{"compound": "ordered Ba0.5Sr0.5Te", "space_group": "No. 160", "system": "Ba_Sr⁰, 28-atom cell, from the pure elements", "method": "HSE", "remark": "doubtful: it includes the strain energy of another functional's geometry", "formation energy [eV]": -0.14}
{"compound": "SrCd2Ge2", "space_group": "No. 139", "system": "(100) facet, 4.5 Å film", "method": "r²SCAN", "density of states within about 0.2 eV of the Fermi level [states/eV per atom]": 0.372}
{"compound": "YCoSi", "space_group": "P4/nmm", "system": "(100) surface, 9.8 Å film", "method": "r²SCAN", "surface energy [J/m²]": 1.68}
{"compound": "Pt2AuZn7", "space_group": "No. 156", "system": "Al_Pt (8-fold site), 1 in 6", "method": "r²SCAN", "lattice constant a [Å]": 4.297, "lattice constant c [Å]": 10.26, "mean distance from the doped site to its 8 nearest neighbours [Å]": 2.684, "change in volume per atom [%]": 0.909}
{"compound": "SO3", "space_group": "No. 14", "system": "Sn_S, 1 in 8", "method": "LDA", "net spin moment of the cell [μB]": 2, "largest spin moment on one atom [μB]": 0.512}
{"compound": "CdTe", "system": "Hf_Cd, 1 in 16", "method": "r2SCAN+rVV10", "remark": "doubtful: the moment doesn't fit the electron count, so bands are partly filled on this k-mesh", "net spin moment of the cell [μB]": 1.75, "largest spin moment on one atom [μB]": 0.902}
{"compound": "ordered MoSe0.5Te1.5", "space_group": "No. 6", "system": "2D sheet, 2 layers", "method": "rVV10", "theoretical band gap [eV]": 0.00}
{"compound": "YHfB4", "space_group": "No. 164", "system": "Zr_Hf, 1 in 9", "method": "r²SCAN", "density of states within about 0.4 eV of the Fermi level [states/eV per atom]": 0.215}